DFT results

HSE06 run on AlAs₃GaIn₂N (Aem2) finished: calculated band gap = 0.00 eV
GGA-PBEsol run on Au₂Nb₃, slab cut parallel to the (110) plane, ca. 10 Å thick finished: calculated band gap = 0.00 eV
HISS run on Pd2SiGe5P4 (P1) (remark: doubtful) finished: calculated band gap = 0.25 eV
HISS+SOC run on Ga2SnTe (I-42d), (110) surface, 10.9 Å film finished: calculated band gap = 1.04 eV
HSE06 run on PdCo2NiGe2 (P3m1), (11-20) surface, 8.0 Å film finished: calculated band gap = 0.00 eV
HSE06 run on NbRu3Ge2 (P4/mmm), (101) surface, 5.7 Å film finished: calculated band gap = 0.00 eV
WC run on AlCuSeTe(010) (Cc), t_film = 4.1 Å finished: calculated band gap = 2.35 eV
EV93 run on AgCaSr(100) (I4mm), t_film = 9.5 Å finished: calculated band gap = 0.00 eV
GGA-PBEsol run on Br₄Cl₂RuTl₂(001) (C2/m), t_film = 11.7 Å finished: calculated band gap = 0.00 eV
mBEEF run on Cd₆SSeTe₈Zn₄ (P1) finished: calculated band gap = 1.34 eV
LDA run on BeHg₂Te₃(100) (Cmc2₁), t_film = 19.6 Å finished: calculated band gap = 0.77 eV
LDA run on AsCaCuF (P4/nmm) finished: calculated band gap = 0.00 eV
HSE06 run on BaCrO₄Sr(010) (P2₁/m), t_film = 14.4 Å finished: calculated band gap = 2.94 eV
HSE03 run on Ni3Si (I4/mmm), (100) surface, 8.7 Å film finished: calculated band gap = 0.00 eV [measured: bulk Ni3Si (Pm-3m): band gap = 0 eV (metallic, no gap)]
HSE06 run on celestine (O₄SSr), (001) surface plane, t_film = 6.9 Å finished: calculated band gap = 6.83 eV
DD-r2SCANH run on F₈SiSr₂ (C2/m) finished: calculated band gap = 12.40 eV